Simulation summary

When an O atom (bonded to 2 In and 1 Ga; 2.74 Å from the defect) at an O vacancy holding one H (charge +1; as H on metal; the missing O was bonded to 2 In and 1 Ga; nearest metals Ga at 1.7 Å, In at 2.0 Å, In at 2.4 Å, Ga at 3.3 Å and Zn at 3.8 Å) in low-density a-InGaZnO4 model with ρ = 4.75 g·cm⁻³ is calculated with r2SCAN (remark: such values missed their lab check; a learned potential made the glass), the quadrupole coupling C_Q of ¹⁷O is 5.54 MHz and the field-gradient asymmetry η is 0.30.